HSE06+D3(BJ) gives SbVS4 [C2/m] a net magnetic moment of 0.33 μB/atom. hybrid DFT (HSE06) predicts that CaLa2Pt2 [P4/mbm] (remark: doubtful: it includes the strain energy of another functional's geometry) has a formation energy of -1.03 eV/atom. DFT (r2SCAN) gives a Sr(Y) center in YPtPdIn [No. 186] (substitution level 1/8) a substitution energy of 1.28 eV. hybrid DFT (HSE06) gives the (010) ordered Mg0.4Cd0.6Se0.4Te0.6 surface [No. 8] (4.5 Å thin film) a calculated band gap of 3.15 eV.